Compound  Symmetry  Case  Theory  Remark  Result  observed
amorphous SiO2 with 4.1 OH per nm²  -  reaction O-H* + SiMe2(NMe2)2 → O-SiMe2(NMe2)* + HNMe2 (SiMe2(NMe2)2 = bis(dimethylamino)dimethylsilane), 1.45 nm² cell, gas at 10 Pa  transition-state theory on HSE06-D3(BJ)//r2SCAN+rVV10  r2SCAN+rVV10 missed its lab check on sticking probabilities; one patch of a glass that a learned potential made; the slab has a lower form  base-10 logarithm of the per-site net rate in s⁻¹ at 150 °C, assuming no competing reactions 1.4; base-10 logarithm of the per-site net rate in s⁻¹ at 250 °C, assuming no competing reactions 0.2; base-10 logarithm of the per-site net rate in s⁻¹ at 350 °C, assuming no competing reactions -0.6; base-10 logarithm of the per-site net rate in s⁻¹ at 450 °C, assuming no competing reactions -1.1  -
surface-hydroxylated m-ZrO₂(1̄11) (4.5 OH_br/nm²)  -  surface O atom (bonded to 2 H and Zr; donating an H bond to O; 0.9 Å above the adsorbate-free surface's top heavy atom) beside reacted MeSO3H (split into CH3O3S (on Zr) and H (on O)), θ = 0.75 nm⁻²  HSE06 ΔSCF on r2SCAN+rVV10 geometries  its lab check passed, but had no case like this; other products may be lower  O 1s core ionization energy (relative to the vacuum level of the surface with no adsorbate, calibrated using one experimental peak) 538.72 eV; ΔE_B(O 1s) relative to the substrate line 4.09 eV  -
reaction Al(CH3CH(CH2)CH3)3* + ScCp2Cl* → Al(CH3CH(CH2)CH3)3Cl* + ScCp2* on Al/Sc-terminated Al3Sc(111)  -  -  r2SCAN+rVV10//rev-vdW-DF2  the same calculation in rev-vdW-DF2 missed its lab check; the path may rise further; only an estimate, as no saddle converged  activation barrier with respect to the separately adsorbed reactants 0.72 eV  -
niobium monoarsenide  I4₁md  self-supporting film (orientation (001), thickness 1.18 nm), 8 atomic planes, different top and bottom terminations (top: Nb), ordered array of 8.3 N adatoms per nm² on the upper surface, at 300 K, current flow in the poorer-conducting in-plane ⟨100⟩ direction  PBEsol + non-self-consistent spin-orbit coupling on rescaled r2SCAN geometries  not checked against measurements  ballistic electrical conductance per unit transverse length 5.23 G₀/nm; ballistic conductance per unit cross-sectional area 0.347 ×10¹⁵ S/m²; (G_bal/A)/(G_bal/A)_bulk 7.48; conductivity ratio σ/σ_bulk assuming equal, constant relaxation times 5.64  -
gas-phase reaction MoOF4 + Si(OCH3)(OSiH3)3 → MoO(OSi(OSiH3)3)F3 + CH3F  -  second reactant: a molecular model of a methoxy group; surface modeled: silica  transition-state theory with Eckart tunneling on ωB97M-V//ωB97X-D3(BJ)  not checked against measurements  log10 of the high-pressure-limit rate constant (cm³ molecule⁻¹ s⁻¹) at 100 °C -42.5; log10 of the high-pressure-limit rate constant (cm³ molecule⁻¹ s⁻¹) at 200 °C -36.8; log10 of the high-pressure-limit rate constant (cm³ molecule⁻¹ s⁻¹) at 300 °C -33.1; log10 of the high-pressure-limit rate constant (cm³ molecule⁻¹ s⁻¹) at 400 °C -30.4  -
amorphous Si₃N₄ with 4.3×10¹⁴ cm⁻² NH₂ and 4.3×10¹⁴ cm⁻² NH  -  H2 adsorbed on a full inhibitor layer of methanesulfonic acid (bound by MeSO3H + NH2* → CH3SO3* + NH3; 3.4 per nm²), 1.16 nm² periodic slab, gas held at 10 Pa  transition-state theory on optB88-vdW//r2SCAN+rVV10  r2SCAN+rVV10 missed its lab check on layers' densities and losses; one patch of a glass that a learned potential made; the slab has a lower form  lg θ_eq for molecular adsorption at 250 °C, with no reactions considered -7.4  -
tantalum trialuminide  I4/mmm  Ta_Al, D0_22 phase, 2-fold Wyckoff position with site symmetry 4/mmm  PBEsol + dilute-defect thermodynamics  not checked against measurements  Arrhenius formation energy at 300 °C at exact stoichiometry 1.29 eV; effective formation energy at 300 °C with 0.2 at.% excess Al 3.02 eV; effective formation energy at 300 °C with 0.2 at.% excess Ta 0.00 eV  -
elementary step CH₂C(O)CHCC(C)CC* + O* → CHC(O)CHCC(C)CC* + OH* on Ru(101̄1)  -  -  r2SCAN+rVV10//rev-vdW-DF2  the same calculation in rev-vdW-DF2 missed its lab check  activation barrier with respect to the separately adsorbed reactants 1.26 eV  -
bare (001) surface of C54-TiSi₂  -  Ga atom (bonded to 3 C, and to Si and Ti of the surface) of intact adsorbed GaMe3, θ = 0.64 nm⁻²  r2SCAN on r2SCAN+rVV10 geometries  the thin slab distorts; the surface is metastable, as it has a lower form; at best metastable, as a reacted form is lower  initial-state Bader charge of Ga (no core hole) 1.01 e; net Bader charge of the core-ionized gallium atom, core-hole charge included 0.98 e; extra electrons in the adsorbate's Bader volumes with the core hole relative to the ground state (overestimate of charge transfer) 0.83  -
B1/fcc heterointerface with TiN(001) ∥ Rh(111)  -  bottom layer named first, 11:16 surface-cell coincidence, residual strain ≤ 1.2%, close-packed rows at 4° to those of the preceding crystal  r2SCAN  an idealized interface  area-normalized net Bader charge of the bottom TiN slab 2.5 e/nm²; electrons lost per unit area by the upper Rh (Bader analysis, negative if gained) -2.5 e/nm²  -
non-crystalline In–Ga–Zn oxide with [In]:[Ga]:[Zn] = 1:2:1  -  O atom (bonded to 2 Ga and 1 Zn; 3.01 Å from the defect) at interstitial H (charge -1; as a hydroxyl; nearest metals Ga at 2.5 Å, Ga at 2.6 Å, Ga at 2.6 Å, Ga at 2.6 Å and In at 2.6 Å)  r2SCAN  such values missed their lab check; a learned potential made the glass; metals trap two of the electrons, and in HSE06 such forms are almost never as stable as charge +1  NQCC C_Q for ¹⁷O 4.58 MHz; EFG asymmetry parameter η 0.76  -
otherwise clean Si(001)-2×1  -  reaction BH* → B* + H* (decomposition of an adsorbed fragment; the group's H moves to a surface Si atom that is bonded to its site) bridging neighbouring atoms of two dimers in one row (Si and Si), 2.36 nm² cell  r2SCAN+rVV10  a state with two lone dangling bonds may have a lower, spin-polarized form; its electronic state is in doubt; the surface rearranged as it relaxed  formed H-Si bond length in the final state (FS) 1.49 Å  -
fluorinated monoclinic HfO2(001), with 7.6 bridging F per nm²  -  recoil ejection of O from the surface, single trajectory, O bonded to 2 Hf atoms of the slab and 0.21 Å lower than the highest atom, given 10.74 eV of kinetic energy along the outward normal, 1.06 nm² supercell, T = 0 K  r2SCAN molecular dynamics  -  instantaneous E_k of O in the surface-normal direction at 65.53 fs 0.84 eV  -
thermal CoSi ALD with the precursor [Co(tmeda)Cl₂] pulsed before the co-reactant Si₃H₈ on the mixed Co–Si termination of CoSi(100)  -  doses: 10 Pa for 2 s then 100 Pa for 10 s, with 5 s purges, tmeda: tetramethylethylenediamine  a mean-field microkinetic model on rev-vdW-DF2 (worse than guessing on published processes)  this model missed its lab check; growth from the precursor alone may be false; the precursor already loosens a ligand as it lands; the model has no sink for the precursor's carbon, so any that stays limits growth; some by-products' volatility is assumed; self-limited growth, off the film's composition, with solid C favoured  net Co deposition per ALD cycle at 200 °C 8.6 atoms/nm²; net Si deposition per ALD cycle at 200 °C 17 atoms/nm²  -
ZrAl3  I4/mmm  (112) surface, outer planes as cut: AlZr/Al2/AlZr/Al2 at depths of 0.0/0.7/1.4/2.1 Å, axes: 4.0 × 4.0 × 17.3 Å  RPBE//rev-vdW-DF2  not checked against measurements  work function φ 4.01 eV  ZrAl3 (phase not stated): work function = 3.31 eV (1400 K, approximate)
dissociation of adsorbed BHOC(CH₃)(CHC(CH₃)(O)) into acac* and BH* on Rh(111)  -  acac: acetylacetonate  harmonic transition-state theory on rev-vdW-DF2  this method missed its lab check on barriers  lg(k_fwd/s⁻¹) at 200 °C 0.7; lg(k_fwd/s⁻¹) at 300 °C 3.0; lg(k_fwd/s⁻¹) at 400 °C 4.6; log10 of the backward rate constant in site⁻¹ s⁻¹ at 300 °C and unit coverages 7.9  -